We ran PBEsol on r²SCAN geometries on Au on Cu's site in CuAl2 [I4/mcm] (rich limits set by the pure elements or spontaneous vacancies, ignoring other compounds) (remark: not checked against measurements) and found that its heat of solution of bulk gold at the Cu-rich limit is -0.15 eV and its heat of solution of bulk gold at the Al-rich limit is -0.67 eV.